Within WC, zinc oxide (space group I4/m) is found to have a theoretical band gap Eg of 1.26 eV. Experimentally, ZnO (P63mc) has a band gap of 3.37 eV (300 K).
TiSi3O8 (space group P2/m) (+0.5% biaxial strain in the (001) plane) was studied in revTPSS, where its theoretical band gap Eg equals 1.20 eV.
Within HSE06+D3, C6H4F8N2O6 (space group P-1) (uniaxial strain ∥ [100]: -1%) is found to have a theoretical band gap Eg of 6.36 eV.
Within GW (G0W0 from r2SCAN), InAlAs2 (indium aluminum arsenide) (space group P3m1) ((11-20) in-plane biaxial strain of -2%) is found to have a theoretical band gap Eg of 1.68 eV.